Q: What does RPBE//r²SCAN+rVV10 give for the clean Cu(100) surface after uptake of 3.9 Br atoms/nm² (1.01 nm² cell) (remark: r2SCAN+rVV10 missed its lab check on level shifts)?
A: The vacuum level relative to the Fermi level is 4.54 eV and the ΔWF vs. unmodified surface is 0.20 eV.

Q: What does ωB97M-V//ωB97X-D3(BJ) give for the gas-phase protolysis MoF6 + HCl → MoClF5 + HF (remark: this method missed its lab check on transition metals' reaction enthalpies)?
A: The heat of reaction ΔH at 298 K is 36.0 kJ mol⁻¹, the ΔG of reaction at 100 °C and 1 bar is 31.6 kJ mol⁻¹, the ΔG of reaction at 200 °C and 1 bar is 30.4 kJ mol⁻¹, the ΔG of reaction at 300 °C and 1 bar is 29.2 kJ mol⁻¹ and the ΔG of reaction at 400 °C and 1 bar is 28.0 kJ mol⁻¹.

Task: estimate the dielectric-dependent range-separated hybrid r²SCAN result for an adatom of F on free-standing monolayer 1T-HfS2 (remark: depends on the cell's size; the same atoms are lower as another defect; one charge is never the lowest in HSE06 (negative U); such values missed their lab check).
Answer: (+/0) donor level above the valence band 0.88 eV, donor ionization energy (+/0) 2.18 eV and vacuum-referenced (+1/0) charge transition level -6.62 eV

Task: estimate the r2SCAN result for an O atom (bonded to 3 In and 1 Ga; 3.25 Å from the defect) at an O vacancy holding one H (charge -1; as H on metal; the missing O was bonded to 1 In, 2 Ga and 1 Zn; nearest metals Zn at 1.8 Å, Ga at 2.2 Å, Ga at 2.4 Å, In at 2.5 Å and Ga at 2.9 Å) in non-crystalline InGaZnO4 (remark: not checked against measurements; a learned potential made the glass; it may ionize in a larger cell; metals trap two of the electrons, and in HSE06 such forms are almost never as stable as charge +1; includes a lasting rearrangement of the glass; without the cell's charged background, about 0.2 eV higher per unit of positive charge; with the core hole its sign may differ).
Answer: O 1s binding energy shift in the initial-state approximation, relative to the O mean in the pristine film -0.14 eV and initial-state contribution to the O 1s binding energy shift, referenced to the same atom with no defect present 0.03 eV

Q: What does r2SCAN give for N_Si in β-Si3N4 (space group P63/m) (charge +2, Cs symmetry, local vibrational mode: the 3rd highest of 4, mostly of atoms other than the defect's N, in a phonon gap) (remark: its lab check passed, but had no case like this)?
A: The harmonic frequency is 828 cm-1 and the harmonic wavenumber after ¹⁴N → ¹⁵N isotopic substitution at the defect N atom is 827 cm-1.

Q: What does PBE0-D3(BJ) on r²SCAN+rVV10 geometries give for one CO2 molecule in a-Si:H with C_H = 10 at.% (simulation cell: H12Si108) (at one cell's lowest site, centred 2.16 Å from the nearest atom of the undisturbed glass, closest contact C to H 2.29 Å) (remark: not checked against measurements; a learned potential made the glass; for the intact gas, which may also react with the glass)?
A: The dissolution energy (referenced to the free gas, negative if favorable) is -0.16 eV.

Task: estimate the a mean-field microkinetic model on optB88-vdW//rev-vdW-DF2 (worse than guessing on published processes) result for thermal ALD of Ni2Si on Ni-terminated δ-Ni2Si(100) (axes b < a < c) from NiCp2, then SiH2Cl2 (doses: 10 Pa for 2 s then 100 Pa for 10 s, with 5 s purges) (remark: this model missed its lab check; the model has no sink for the precursor's carbon, so any that stays limits growth; some by-products' volatility is assumed; self-limited growth, off the film's composition, with solid SiC favoured; the amount may depend on the film's assumed reach).
Answer: net number of Ni atoms deposited per unit area per cycle at 200 °C 0.69 atoms/nm² and net number of Si atoms deposited per unit area per cycle at 200 °C 0.95 atoms/nm²

Q: What does LDA give for Hf0.5Zr0.5O2:Mg (9.38 cat%) in the monoclinic P21/c phase with compensating V_O on 4.69% of sites (stress-free, one quasi-random Zr15Hf14Mg3O61 cell) (remark: not checked against measurements)?
A: The average ion-clamped dielectric constant ε_∞ is 4.90.

Q: What does LDA give for wurtzite-type AlN substituted with zinc on 6.25% of the cation sites and compensating nitrogen vacancies on 2.08% of the nitrogen sites (stress-free, one quasi-random Al45Zn3N47 cell) (remark: the same calculation in r2SCAN+rVV10 missed its lab check)?
A: The in-plane optical dielectric constant (perpendicular to c) is 4.62 and the high-frequency relative permittivity ε_∞ along c is 4.92.

Task: estimate the DLPNO-CCSD(T)/CBS//B3LYP-D4 plus ωB97M-V/SMD solvation result for the aqueous cleavage of the Si-Si bond of Si(SiH3)F2-SiH3 (a cluster model of silicon) by F⁻ with NH4⁺ (3 further explicit waters, etchant at 1 mol/L, its parts already together, associative path) (remark: this method missed its lab check).
Answer: ΔG‡(25 °C, largest rise from reactants or any earlier minimum) 63.4 kJ mol⁻¹ and log10 k (Eyring, per bond, k in s⁻¹, 25 °C, 1 M preassociated etchant) 1.7

Task: estimate the r²SCAN+rVV10//PBE0-D3(BJ) result for the gas-phase reaction Al(CH2CHCH2)(CH3)2 → Al(CH2CHCH2)(CH3) + CH3 (remark: not checked against measurements).
Answer: ΔH_rxn at 298 K 299.1 kJ mol⁻¹

Task: estimate the PBEsol on HSE06 geometries result for As on O's site in monoclinic ZrO2 (space group P21/c) (charge 0, spin 1/2, on the O site with 3 Zr at a mean 2.09 Å, about C1 symmetry, nucleus: O with 4 Zr at 2.10 to 2.35 Å, 2.88 Å from the atom with the most spin) (remark: this charge is never the stable one).
Answer: ¹⁷O hyperfine coupling (A_xx + A_yy + A_zz)/3 -7.78 MHz, ¹⁷O axial hyperfine parameter b with A∥ = a + 2b -2.06 MHz, ¹⁷O quadrupolar coupling constant C_Q -1.05 MHz and Voronoi spin population of the atom 0.017 electrons

Q: What does r²SCAN with semicore states give for an In atom (bonded to 5 O at 2.00 to 2.51 Å) in amorphous 3:2:1 indium-gallium-zinc oxide (defect-free, quenched sample 1) (remark: such values missed their lab check, which had only other elements; a learned potential made the glass)?
A: The ¹¹⁵In quadrupole coupling C_Q (eQV_zz/h) is -362 MHz.

Task: estimate the B2GP-PLYP-D3(BJ)//ωB97X-D3(BJ) result for the gas-phase ion-pair formation e⁻ + RuI(CO)2 → RuI(CO)⁻ + CO⁺ + e⁻ (remark: not checked against measurements).
Answer: 0 K thermochemical threshold energy 13.56 eV

Q: What does rev-vdW-DF2 on r²SCAN+rVV10 geometries give for one H2 molecule in Si27C18O45H54 model of organosilicate glass (SiCOH) with a methyl-to-silicon ratio of 2:3 (at one cell's lowest site, centred 2.87 Å from the nearest atom of the undisturbed glass, closest contact H to H 2.73 Å) (remark: not checked against measurements; the glass is a bond-switching model)?
A: The dissolution energy (referenced to the free gas, negative if favorable) is -0.12 eV.

Task: estimate the PBE0-D3(BJ)//ωB97X-D3(BJ) result for gaseous ZrMe3 (name: trimethylzirconium) (remark: not checked against measurements).
Answer: ionization energy without geometry relaxation 6.48 eV, AIE 6.27 eV, vertical EA 0.27 eV, EA (adiabatic) 0.38 eV and anion vertical electron detachment energy (VEDE) 0.39 eV